First-principles data

r2SCAN+U gives MgV3O8 in C2/c a bulk modulus divided by modulus of rigidity of 2.32, a speed of sound (longitudinal) of 7.03 km s⁻¹, a sound velocity vT (shear mode) of 3.68 km s⁻¹, a mean sound speed of 4.12 km s⁻¹, a Debye temperature of 530 K and an amorphous limit of the lattice thermal conductivity of 1.5 W/m·K.
r2SCAN+rVV10 predicts that Ca2Sn2Bi in P4/mbm (remark: metallic, and in good metals electrons carry most of the heat) has a bulk modulus divided by modulus of rigidity of 2.70, a speed of sound (longitudinal) of 3.40 km s⁻¹, a sound velocity vT (shear mode) of 1.69 km s⁻¹, a mean sound speed of 1.90 km s⁻¹, a Debye temperature of 182 K and an amorphous limit of the lattice thermal conductivity of 0.39 W/m·K.
r2SCAN+rVV10 predicts that YLa2Sb3 in P-3m1 (remark: metallic, and in good metals electrons carry most of the heat) has a bulk modulus divided by modulus of rigidity of 1.70, a speed of sound (longitudinal) of 4.17 km s⁻¹, a sound velocity vT (shear mode) of 2.39 km s⁻¹, a mean sound speed of 2.66 km s⁻¹, a Debye temperature of 247 K and an amorphous limit of the lattice thermal conductivity of 0.48 W/m·K.
DFT-r2SCAN predicts that Ga5As2PS3 in Pmm2 has a bulk modulus divided by modulus of rigidity of 1.66, a speed of sound (longitudinal) of 4.76 km s⁻¹, a sound velocity vT (shear mode) of 2.75 km s⁻¹, a mean sound speed of 3.05 km s⁻¹, a Debye temperature of 323 K and an amorphous limit of the lattice thermal conductivity of 0.72 W/m·K.